Ti₃N (Cmmm, No. 65) was studied in HSEsol, where its calculated band gap equals 0.00 eV.
Within PBEsol+D3(BJ), SrCa₂S₃ (P3̄m1, No. 164) is found to have a calculated band gap of 2.28 eV.
Within r²SCAN0, ordered Sc₀.₆₂₅Ga₀.₃₇₅N (Pmmm, No. 47) (in the Sc₅In₃N₈ lattice) is found to have a calculated band gap of 2.86 eV.
Within r²SCAN+D3(BJ)-ATM, ordered Si₀.₅Ge₂.₅Sb₄ (Cc, No. 9) is found to have a calculated band gap of 0.00 eV.